Calculations on NiZr2GeSi (C2/m, No. 12) with SevenNet-l3i5 (machine-learned potential) yield a K0 of 150 GPa.